Simulation summary

compound & functional & Zn-N bond distance to the departing ligand in the reactant complex [Å] & total bond order to the leaving ligand (Wiberg-Mayer analysis) & relaxed force constant of the bond that breaks [N/m] & net charge on the dissociating ligand in the undissociated reactant from Bader analysis [e] & electronic dissociation energy to frozen fragments [kJ/mol] \\
\hline
gas-phase reaction ZnMe(NMe2) → ZnMe + NMe2 & PBE0-D3(BJ) & 1.806 & 0.46 & 346 & -0.56 & 290 \\